{"compound": "cobalt (Co)", "space_group": "P63/mmc, no. 194", "system": "freestanding 0.43-nm-thick (10-10)-oriented thin film, 4 atomic layers, Co termination top and bottom, bulk-truncated d_12 = 0.71 Å", "method": "r2SCAN on rescaled PBEsol geometries", "g(E_F), electronic density of states per atom at the Fermi level [states/(eV atom)]": 0.864}
{"compound": "Rh", "space_group": "Fm-3m", "system": "randomly placed Si atoms on Rh sites, 12.0 per 100 lattice sites", "method": "r2SCAN on PBEsol geometries", "g(E_F), electronic density of states per atom at the Fermi level [states/(eV atom)]": 1.1}
{"compound": "hafnium nitride (HfN)", "space_group": "Fm-3m, no. 225", "system": "randomly distributed O_N substitutional defects, c = 2.9/100 per lattice site, or 6% relative to N sites only", "method": "r2SCAN on PBEsol geometries", "g(E_F), electronic density of states per atom at the Fermi level [states/(eV atom)]": 0.28}
{"compound": "tantalum nitride (TaN)", "space_group": "P-6m2, no. 187", "system": "randomly distributed Al_Ta substitutional defects, c = 2.9/100 per lattice site, or 6% relative to Ta sites only", "method": "r2SCAN on PBEsol geometries", "g(E_F), electronic density of states per atom at the Fermi level [states/(eV atom)]": 0.21}
{"compound": "Os", "space_group": "P63/mmc", "system": "free-standing 0.73 nm diameter [0001] nanowire, 13 atoms per repeat", "method": "PBEsol on rescaled r2SCAN geometries", "remark": "functionals differ widely on its moments", "g(E_F), electronic density of states per atom at the Fermi level [states/(eV atom)]": 1.78}
{"compound": "nickel monoaluminide (NiAl)", "space_group": "Pm-3m, no. 221", "system": "freestanding 1.82-nm-thick (110)-oriented thin film, slab of 9 atomic layers, ordered O adlayer (8.6 atoms/nm²) on the top surface", "method": "PBEsol on rescaled r2SCAN geometries", "N(E_F) per atom of the conductor [states/(eV atom)]": 0.434}
{"compound": "cobalt disilicide (CoSi2)", "space_group": "Fm-3m, no. 225", "system": "freestanding 0.71-nm-thick (100)-oriented thin film, 5 atomic planes, Si termination on each side, ordered Cl adsorption on the top surface at 7.1 atoms nm⁻²", "method": "RPBE on rescaled r2SCAN geometries", "N(E_F) per atom of the conductor [states/(eV atom)]": 0.419}
{"compound": "RuAl", "space_group": "Pm-3m", "system": "free-standing 1.33 nm diameter [111] nanowire, 54 atoms per repeat, as Al27Ru27", "method": "RPBE on rescaled r2SCAN geometries", "remark": "functionals differ widely on its moments", "g(E_F), electronic density of states per atom at the Fermi level [states/(eV atom)]": 1.15}
{"compound": "titanium carbide (TiC)", "space_group": "Fm-3m, no. 225", "system": "randomly distributed N_C substitutional defects, c = 5.8/100 per lattice site, or 12% relative to C sites only", "method": "LDA on PBEsol geometries", "g(E_F), electronic density of states per atom at the Fermi level [states/(eV atom)]": 0.20}
{"compound": "tungsten disilicide (WSi2)", "space_group": "I4/mmm, no. 139", "system": "atomic site-swapping disorder, LRO parameter 0.90, ordered = 1, random = 0", "method": "LDA on PBEsol geometries", "g(E_F), electronic density of states per atom at the Fermi level [states/(eV atom)]": 0.23, "energy per atom relative to the perfect crystal [eV atom⁻¹]": 0.152}
{"compound": "copper (Cu)", "space_group": "Fm-3m, no. 225", "system": "freestanding 3.1-nm-thick (111)-oriented thin film, slab of 15 atomic layers, ordered F adlayer (9 atoms/nm²) on the top surface", "method": "r2SCAN", "N(E_F) per atom of the conductor [states/(eV atom)]": 0.289}
{"compound": "TiSi", "space_group": "Pnma", "system": "free-standing 0.45 nm diameter [010] nanowire, 4 atoms per repeat, as Ti2Si2", "method": "RPBE on rescaled r2SCAN geometries", "remark": "a lower magnetic state may have been missed", "g(E_F), electronic density of states per atom at the Fermi level [states/(eV atom)]": 0.423}